First-principles data

HSE06+SOC gives bismuth on the indium site in wurtzite InAs (substitution level 1/18) (remark: doubtful) a net spin magnetic moment per cell of 0.000 μB.